Computed values

single Ni adatom at a triangular-microfacet step edge (B step) on the (111) face of Ir
functional: transition-state theory on RPBE with r2SCAN+rVV10's prefactor
remark: the same calculation in r2SCAN+rVV10 missed its lab check on barriers
jump rate per path over the step edge to the lower terrace at 25 °C: 3.2e+06 s⁻¹
jump rate per path over the step edge to the lower terrace at 100 °C: 5.1e+07 s⁻¹
jump rate per path over the step edge to the lower terrace at 250 °C: 1.2e+09 s⁻¹
jump rate per path over the step edge to the lower terrace at 400 °C: 6.7e+09 s⁻¹

single Sn adatom at a close-packed step on the V(110) surface
functional: transition-state theory on RPBE with PBEsol's prefactor
remark: the same calculation in r2SCAN+rVV10 missed its lab check on barriers
jump rate per path over the step edge to the lower terrace at 25 °C: 0.00094 s⁻¹
jump rate per path over the step edge to the lower terrace at 100 °C: 1.2 s⁻¹
jump rate per path over the step edge to the lower terrace at 250 °C: 3900 s⁻¹
jump rate per path over the step edge to the lower terrace at 400 °C: 360000 s⁻¹

single Zr adatom at a close-packed step of fcc Co(100)
functional: transition-state theory on RPBE
remark: the same calculation in r2SCAN+rVV10 missed its lab check on barriers
jump rate per path over the step edge to the lower terrace at 25 °C: 3.8e-05 s⁻¹
jump rate per path over the step edge to the lower terrace at 100 °C: 0.085 s⁻¹
jump rate per path over the step edge to the lower terrace at 250 °C: 550 s⁻¹
jump rate per path over the step edge to the lower terrace at 400 °C: 71000 s⁻¹

single Pt adatom at a close-packed step on the Ag(100) surface
functional: transition-state theory on PBEsol with r2SCAN+rVV10's prefactor
remark: the same calculation in r2SCAN+rVV10 missed its lab check on barriers; the adatom is metastable, as it's lower once it enters or rearranges the surface
jump rate per path over the step edge to the lower terrace at 25 °C: 5.4e-14 s⁻¹
jump rate per path over the step edge to the lower terrace at 100 °C: 7.7e-09 s⁻¹
jump rate per path over the step edge to the lower terrace at 250 °C: 0.0057 s⁻¹
jump rate per path over the step edge to the lower terrace at 400 °C: 10 s⁻¹

a single Mg adatom at a close-packed step of Nb(110)
functional: transition-state theory on r2SCAN+rVV10 with PBEsol's prefactor
remark: this method missed its lab check on barriers; the program warned about an electronic state; the slab's magnetism may be an artefact
jump rate per path over the step edge to the lower terrace at 25 °C: 1200 s⁻¹
jump rate per path over the step edge to the lower terrace at 100 °C: 89000 s⁻¹
jump rate per path over the step edge to the lower terrace at 250 °C: 1.2e+07 s⁻¹
jump rate per path over the step edge to the lower terrace at 400 °C: 1.9e+08 s⁻¹